Se_C in C (carbon) (Fd3̄m, cubic) (charge +1, spin 1/2, about Cs symmetry, nucleus: C with 3 C at 1.52 to 1.53 Å and 1 Se at 1.84 Å, 1.84 Å from the atom with the most spin) was studied in DD-PBE0 on HSE06 geometries, where its ¹³C isotropic hyperfine parameter a_iso equals 69.4 MHz, its axial component b of the carbon-13 hyperfine tensor (A∥ = a + 2b) equals 3.03 MHz and its local spin population from Voronoi analysis equals 0.027 electrons. Within DD-PBE0 on HSE06 geometries, Si on C's site in 3C-SiC (F-43m) (3C polytype, charge +1, spin 1/2, about Cs symmetry, nucleus: C with 4 Si at 1.88 to 1.89 Å, 3.12 Å from the atom with the most spin) is found to have a ¹³C isotropic hyperfine parameter a_iso of 3.90 MHz, an axial component b of the carbon-13 hyperfine tensor (A∥ = a + 2b) of 4.02 MHz and a local spin population from Voronoi analysis of 0.036 electrons.